{"formula": "CaIn2O4", "sg": "Fd-3m", "case": "interstitial Ca, in the growth that favours it most", "xc": "r2SCAN with HSE06 band edges", "remark": "further charges may be stable", "defect formation energy with E_F halfway between the VBM and CBM [eV]": 0.06}
{"formula": "BeZnSe2(100) slab", "sg": "Pmc2_1, #26", "case": "top layer ZnSe, then BeSe, from the bulk band edges", "xc": "HSE06", "CBM depth below vacuum [eV]": 2.5}
{"formula": "monoclinic HfO2", "case": "Sr atom occupying a Hf lattice site paired with a La atom occupying a Hf lattice site", "xc": "r2SCAN", "remark": "the host may rearrange around La_Hf–Sr_Hf(-1)", "metastable (−1/−2) CTL above the VBM [eV]": 0.91}
{"formula": "SnMg2GeP4", "sg": "I-4, #82", "case": "interstitial H, growth conditions giving the lowest defect formation energy", "xc": "r2SCAN with HSE06 band edges", "defect formation energy ΔH_D,q (q = +1, E_F = E_V) [eV]": 0.38, "defect formation energy ΔH_D,q (q = 0, E_F = E_V) [eV]": 2.18, "defect formation energy ΔH_D,q (q = -1, E_F = E_V) [eV]": 3.25}
{"formula": "SrSiO3", "sg": "Pm-3m, #221", "case": "Sr self-interstitial", "xc": "r2SCAN with HSE06 band edges", "remark": "further charges may be stable", "unpaired-spin count for q = +2": 0.00, "unpaired-spin count for q = +1": 1}
{"formula": "BaGe2As2", "sg": "P4_2mc, #105", "case": "As vacancy", "xc": "r2SCAN+rVV10 with HSE06 band edges", "unpaired-spin count for q = +1": 0.00, "unpaired-spin count for q = 0": 1, "unpaired-spin count for q = -1": 0.00}
{"formula": "GaMg2AgS4", "sg": "I-42m, #121", "case": "Ga vacancy", "xc": "r2SCAN with HSE06 band edges", "remark": "further charges may be stable", "(+3/+2) CTL above the VBM [eV]": 0.14, "(+3/+2) CTL below the CBM [eV]": 3.13, "(+2/+1) CTL above the VBM [eV]": 0.53, "(+2/+1) CTL below the CBM [eV]": 2.74, "(+1/0) CTL above the VBM [eV]": 0.78, "(+1/0) CTL below the CBM [eV]": 2.49}
{"formula": "Ba5V2.5Cr2.5O14", "sg": "P-3m1", "case": "random alloy", "xc": "r2SCAN+U", "remark": "The cell didn't keep the structure that is given, since the atoms of one kind of site moved 0.15 Å together, so its values are those of a distorted form", "E_mix [meV per atom]": -21.0, "Ω (regular solution model) [eV per shared site]": -0.402, "mass density [g/cc]": 5.60, "excess volume over the linear Vegard interpolation between end members [%]": 0.2}
{"formula": "anatase (TiO2)", "case": "interstitial Au", "xc": "HSE06", "(+3/+1) CTL above the VBM [eV]": 2.52, "(+3/+1) CTL below the CBM [eV]": 1.14}
{"formula": "rock-salt ZnO(100) slab", "case": "top layer ZnO, then ZnO, from the bulk band edges", "xc": "r2SCAN", "E_vac − E_VBM [eV]": 5.3, "experiment": "ZnO (P63mc): ionisation energy 7.47 eV"}
{"formula": "CuSr", "sg": "P6_3/mmc, #194", "xc": "r2SCAN+rVV10", "monolayer strain on release from the crystal [%]": 0.2, "interlayer d-spacing of the bulk [angstrom]": 7.74, "shortest interlayer contact [angstrom]": 4.50}
{"formula": "hexagonal BN", "case": "diffusion of interstitial Br, q=-1", "xc": "CCSD(T) embedded in RPA+", "remark": "this method missed its lab check", "energy barrier for diffusion within the (0 0 1) plane [eV]": 0.18}
{"formula": "CrLaGe3(10-11) slab", "sg": "P6_3/mmc, #194", "case": "top layer a half layer of Cr, then La", "xc": "r2SCAN", "magnetization integrated within the sphere around each topmost Cr atom [μ_B]": 3.62}
{"formula": "Sb3AsSe6(10-1) slab", "sg": "P2_1/m, #11", "case": "top layer Se, then Sb, from the bulk band edges", "xc": "r2SCAN+rVV10", "E_vac − E_VBM [eV]": 5.0}
{"formula": "AlSbP (P fraction 0.364)", "sg": "F-43m, #216", "case": "random alloy", "xc": "HSE06", "theoretical E_g^SOC [eV]": 1.52, "theoretical E_g bowing factor [eV]": 1.40}
{"formula": "orthorhombic CoYO3", "case": "vanadium atom occupying a Co lattice site", "xc": "r2SCAN with HSE06 band edges", "emission linewidth at 300 K for hole capture by the 0 charge state [eV]": 0.55}
{"formula": "NbNaO2F2(001) slab", "sg": "P2_1/c, #14", "case": "top layer O, then NaF, from the bulk band edges", "xc": "r2SCAN", "CBM depth below vacuum [eV]": 4.3}
{"formula": "MnAl0.75Ir0.25", "sg": "P4/mmm, #123", "case": "random alloy", "xc": "r2SCAN", "E_mix [meV per atom]": -6.2, "Ω (regular solution model) [eV per shared site]": -0.066, "net spin magnetic moment per atom [μ_B/atom]": 0.00, "mass density [g/cc]": 7.24, "excess volume over the linear Vegard interpolation between end members [%]": 2.4}
{"formula": "Ti4P3", "sg": "I-43d", "case": "(310) surface, ending in TiP2 over Ti4P", "xc": "r2SCAN", "vacuum work function [eV]": 4.1}
{"formula": "Ca2SrP2", "sg": "P-3m1, #164", "case": "La atom occupying a Sr lattice site", "xc": "r2SCAN+rVV10 with HSE06 band edges", "(+1/0) CTL above the VBM [eV]": 2.19, "(+1/0) CTL below the CBM [eV]": 0.13}
{"formula": "IrAg2SrBr8", "sg": "P2/m, #10", "xc": "r2SCAN+rVV10", "out-of-plane distance between a layer's outermost nuclei [angstrom]": 3.32, "interlayer d-spacing of the bulk [angstrom]": 5.92, "shortest interlayer contact [angstrom]": 3.72}
{"formula": "24R-SiC", "case": "Al atom occupying a C lattice site, 3a (0, 0, 0.24)", "xc": "r2SCAN with HSE06 band edges", "remark": "further charges may be stable", "emission linewidth at 300 K for hole capture by the -1 charge state [eV]": 0.41}
{"formula": "γ-GaSe", "sg": "R3m", "case": "Ga vacancy, site 3a at 0 0 0.1", "xc": "r2SCAN+rVV10 with HSE06 band edges", "remark": "further charges may be stable", "emission linewidth at 300 K for hole capture by the -2 charge state [eV]": 0.30}
{"formula": "NbCu2KSe4", "sg": "Ama2, #40", "case": "interstitial H", "xc": "HSE06", "(+1/−1) CTL above the VBM [eV]": 1.29, "(+1/−1) CTL below the CBM [eV]": 0.93}